DD-PBE0 on HSE06 geometries run on monoclinic gallium oxide, Li-on-Ga substitution complexed with a Zn-on-Ga substitution (Li_{Ga}–Zn_{Ga}), charge 0, spin 1/2, on the Ga site with 4 O at a mean 1.84 Å and the Ga site with 4 O at a mean 1.84 Å, about C1 symmetry, nucleus: Ga with 6 O at 1.96 to 2.09 Å, 3.28 Å from the atom with the most spin (remark: the isotropic part lacks core polarization) finished: isotropic hf interaction constant a of ⁶⁹Ga = -29.8 MHz, dipolar hyperfine coupling T(⁶⁹Ga) (A∥ = A_iso + 2T) = -0.28 MHz
DD-PBE0 on HSE06 geometries run on wurtzite GaN (P63mc), Ge on Ga's site next to interstitial F, charge +1, spin 1/2, about C1 symmetry, nucleus: Ga with 4 N at 1.94 to 1.96 Å, 1.95 Å from the atom with the most spin (remark: this charge is never the stable one; the isotropic part lacks core polarization) finished: isotropic hf interaction constant a of ⁶⁹Ga = -67.7 MHz, dipolar hyperfine coupling T(⁶⁹Ga) (A∥ = A_iso + 2T) = -1.62 MHz